First-principles data

Compound & Space group & System & Functional & Result \\
\hline
Ti3Cu3O & Fd-3m & C substituting for O, 1 in 4 & MACE-MPA-0 (machine-learned potential) & substitution energy E_sub 3.74 eV \\
Sc4GeAsTe2 & P2/m & neutral Ge antisite on the Sc site (GeSc) (next to 1 As, 2 Ge and 3 Te), 32-atom cell & r²SCAN+SOC & density of states within about 0.4 eV of the Fermi energy 0.296 states/eV per atom \\